DFT results

PBEsol + harmonic transition-state theory on rescaled r2SCAN geometries and vibrations gives interstitial B diffusion in hexagonal WC [P$\bar{6}$m2, no. 187] (kick-out of C by B, fastest direction, within the (001) plane) (remark: not checked against measurements; a lower path may have been missed) a log10 of the diffusivity in m²/s (100 °C) of -64.6, a log10 of the diffusivity in m²/s (400 °C) of -38.5, a log10 of the diffusivity in m²/s (800 °C) of -26.4, an activation energy of diffusion (Arrhenius slope at 400 °C) of 4.34 eV and a log10 of the diffusion prefactor D0 in m²/s (400 °C) of -6.0. RPBE + harmonic transition-state theory on rescaled r2SCAN geometries and vibrations gives interstitial Ar diffusion in cubic AuAl$_{2}$ [Fm$\bar{3}$m, no. 225] (path involves Al kick-out, forming Ar_Al) (remark: not checked against measurements; one saddle of the network is mostly a move of host atoms, with an assumed prefactor; most of the impurity would be trapped at vacancies, so a measured diffusivity would be lower) a log10 of the diffusivity in m²/s (100 °C) of -9.4, a log10 of the diffusivity in m²/s (400 °C) of -7.6, a log10 of the diffusivity in m²/s (800 °C) of -6.8, an activation energy of diffusion (Arrhenius slope at 400 °C) of 0.29 eV and a log10 of the diffusion prefactor D0 in m²/s (400 °C) of -5.4. RPBE + harmonic transition-state theory on rescaled r2SCAN geometries and vibrations predicts that interstitial F diffusion in hexagonal TiB$_{2}$ [P6/mmm, no. 191] (slowest axis ∥ [001]) (remark: not checked against measurements; most of the impurity would be trapped at vacancies, so a measured diffusivity would be lower) has a log10 of the diffusivity in m²/s (100 °C) of -35.5, a log10 of the diffusivity in m²/s (400 °C) of -22.2, a log10 of the diffusivity in m²/s (800 °C) of -16.0, an activation energy of diffusion (Arrhenius slope at 400 °C) of 2.20 eV and a log10 of the diffusion prefactor D0 in m²/s (400 °C) of -5.7. PBEsol + harmonic transition-state theory on rescaled r2SCAN geometries and vibrations gives C migration by the interstitial mechanism in Os [P63/mmc] (in the fastest direction, along [001]) (remark: the same calculation in r2SCAN missed its lab check on diffusivities) a log10 of the diffusivity in m²/s (100 °C) of -27.2, a log10 of the diffusivity in m²/s (400 °C) of -17.9, a log10 of the diffusivity in m²/s (800 °C) of -13.6, an activation energy of diffusion (Arrhenius slope at 400 °C) of 1.55 eV and a log10 of the diffusion prefactor D0 in m²/s (400 °C) of -6.3.